Calculated properties

Si3GeSn2 (P3m1) / MACE-MPA-0 (machine-learned potential) / bulk elastic modulus 67 GPa
Sr₂PtI (P2₁/m) / GGA-PBEsol / bulk elastic modulus 34 GPa
HfAuCl₆ (P1̄) / rVV10 / bulk elastic modulus 26 GPa
Li₃YAs₂ (P3̄m1) / PET-MAD-S 1.6 (machine-learned potential) / bulk elastic modulus 56 GPa
CdPb₃Sn₂S₆ (Pm) / GGA-PBEsol / bulk elastic modulus 53 GPa
In2GaAlSbAs2P (Cm) / SevenNet-l3i5 (machine-learned potential) / bulk elastic modulus 52 GPa
Zr₂GaS₄ (P2/m) / GGA-PBEsol / bulk elastic modulus 39 GPa
Mg₆TiO₈ (Fm3̄m) / GGA-PBEsol / bulk elastic modulus 143 GPa
Ga₂S₂Se (I4₁md) / PET-OMAD-S (machine-learned potential) / bulk elastic modulus 27 GPa
KIBr2 (P63/mmc) / HISS / bulk elastic modulus 8 GPa
NiMo₃Se₈ (R3̄) / GGA-PBEsol / bulk elastic modulus 113 GPa
Mo₂Co₅Pt (Amm2) / GGA-PBEsol / bulk elastic modulus 289 GPa